compound; space group; case; theory; result
Cu3Au-type Pt3Ni; -; -; GGA-PBEsol; "density of states within about 0.2 eV of the Fermi energy 1.579 states/eV per atom; average Fermi velocity 2.970 10⁵ m/s; largest local magnetic moment (spin contribution) 0.733 μ_B"
ZnMg3S2SeTe; Pm; -; PET-OMat-S (machine-learned potential); "isotropic shear modulus μ (Hill approximation) 18.09 GPa; VRH-averaged elastic modulus E 48.23 GPa; maximum zone-centre vibrational frequency of the computational cell 321.3 cm-1; excess enthalpy over a mechanical mixture of Pm Zn4S2SeTe and Pm Mg4S2SeTe -19.38 meV/atom; Poisson's ratio (Voigt–Reuss–Hill average) 0.333; aggregate compressional wave velocity VP 4.674 km s⁻¹"
PbGeTe4; I422; (001) biaxial strain, ε = +0.5%; LDA; computed Eg 0.00 eV
Na3KSiCN4; Cm; -; PET-OMat-S (machine-learned potential); elastic Debye temperature θD 333.0 K
Nb5TaN6; R32; -; SevenNet-l3i5 (machine-learned potential); average volume per atom 11.1 Å³/atom
Pt2Cu3; R-3m; +2.4% biaxial strain in the (0001) plane; vdW-DF-C09; computed Eg 0.00 eV
Hf2TiSnS4Se4; C2/m; -; r2SCAN+D3(BJ); "mean nearest-neighbour (NN) distance of titanium for a coordination number of 6 2.475 Å; mean nearest-neighbour (NN) distance of tin for a coordination number of 6 2.573 Å"
B19 PtV; Pmma; +0.8% axial strain in the [010] direction; r²SCAN; "longest Pt bond length in the first coordination shell 2.785 Å; average transverse strain -0.168 %"